DFT results

α-quartz germanium(IV) oxide [P3_121, trigonal], nitrogen on the oxygen site, sublattice concentration 1/18 by DFT (PBEsol) (remark: doubtful: it includes the strain energy of another functional's geometry) → ΔE_sub 4.34 eV
GeSb2Te4 [R3m], sheet, 2 layers by DFT (LDA) (remark: doubtful) → work function Φ 4.48 eV
cubic Hf2Pd [Fm-3m, cubic], neutral oxygen interstitial defect, 24-site supercell by r2SCAN+D3(BJ) → DOS within ~0.4 eV of EF 1.098 states/eV per atom
tetragonal Pb4SSe3 [P4/mmm, tetragonal], neutral selenium antisite on the sulfur site, 32-site supercell by DFT (PBEsol) → computed energy of the lowest unoccupied state relative to the highest occupied state 0.089 eV, computed widest DOS gap near the Fermi level EF 0.221 eV
hexagonal S4TaW [P-6m2, hexagonal], bromine on the sulfur site (next to 3 Ta), sublattice concentration 1/16 by DFT (PBE) → DOS within ~0.4 eV of EF 0.245 states/eV per atom
Y2PdNiBi2 [R3m], Au substituting for Ni, 1 in 4 by DFT (r2SCAN) → unit-cell parameter a 4.689 Å, lattice parameter c 22.94 Å, mean distance between the dopant and its 8 nearest neighbours 2.941 Å, relative change in volume per atom 2.434 %
orthorhombic MoSi4W [Cmmm, orthorhombic] by revPBE → DOS within ~0.4 eV of EF 0.118 states/eV per atom
tetragonal Sr2GaTaO6 (strontium gallium tantalate) [I4/m, tetragonal], (100)-oriented surface, 5.5 Å thin film by HSE03 → electron affinity χ 1.32 eV
cubic CoTi3 [Pm-3m, cubic] by MEAM (force field) → maximum phonon frequency at Γ (simulation cell) 282.9 cm⁻¹
rhombohedral GeO6SnZn2 [R3, rhombohedral] by DFT (PBE) → polycrystalline longitudinal sound velocity 5.544 km/s, aggregate shear-wave velocity VS 2.446 km/s, θD from the mean sound velocity 368.1 K
ScRuP [P-62m] by DFT (LDA) → E_f -1.32 eV atom⁻¹
Zr3S4Se2, neutral Zr vacancy (site 2 of 2) in a sheet, 27-atom cell by hybrid DFT (HSE06) (remark: doubtful) → work function Φ 6.77 eV
orthorhombic K2NbO6Ta [Amm2, orthorhombic], neutral vacant oxygen site (site 4 of 5), 30-site supercell, all Δμ = 0 relative to the elemental phases by DFT (PBEsol) → formation energy E_f 5.44 eV
trigonal GaIn2P3 [P3m1, trigonal], cadmium on the indium site (site 2 of 2), sublattice concentration 1/8 by DFT (PBEsol) → ΔE_sub 0.92 eV
orthorhombic MoNbSe8W2 [Pmm2, orthorhombic], neutral selenium antisite on the tungsten site (site 1 of 2), 24-site supercell by DFT (LDA) → DOS within ~0.4 eV of EF 0.247 states/eV per atom
rhombohedral AlGa5N5P [R3, rhombohedral], neutral vacant nitrogen site (site 1 of 3), 24-site supercell, all Δμ = 0 relative to the elemental phases by DFT (PBEsol) → formation energy E_f 3.03 eV
cubic GeSi4Sn3 [P-43m, cubic] by DFT (r2SCAN) → E_f 0.14 eV atom⁻¹
orthorhombic AsNbPTa(010) surface [Imm2, orthorhombic], 5.1 Å thin film by DFT (PBE) → work function Φ 4.43 eV
monoclinic Bi3SbSeTe5 [Cm, monoclinic] by optB88-vdW (remark: doubtful: the gap is so narrow that the bands may be inverted) → hole effective mass (harmonic mean over directions) 0.070 mₑ
Y2PN [P4/mmm] by PET-OMat-S (machine-learned potential) → incompressibility 108 GPa
cubic Cd3HgS4 [P-43m, cubic] by PET-OMAD-S (machine-learned potential) → θD from the mean sound velocity 197.1 K
monoclinic MoReSe4 [Cm, monoclinic], sheet, 1-layer by PBE+D3(BJ) → DOS within ~0.2 eV of EF 0.428 states/eV per atom
KSb [P21/c], (010) surface, 14.2 Å film by DFT (PBE) → work function Φ 3.14 eV
NbWSi4 [C2/m], neutral Si vacancy (next to 2 Nb, 5 Si and 3 W), 36-atom cell, from the pure elements by SevenNet-l3i5 (machine-learned potential) → formation energy E_f 1.70 eV